DFT results

TlMn₃O₆ (space group Cmcm)
functional: r²SCAN
calculated VBM–CBM gap: 0.58 eV

HfNbF₃ (space group Pmmm)
functional: HSE06
calculated VBM–CBM gap: 0.00 eV